Calculated properties

[HSE] CdI2-type iron(II) bromide, spins parallel: maximum site-projected spin moment = 3.671 μ_B; vs lab value: FeBr2 (hexagonal, P-3m1): ordered moment 4.4 μB (for Fe, neutron diffraction)
[HISS] Mn2CrGeS6 (R3): maximum site-projected spin moment = 4.308 μ_B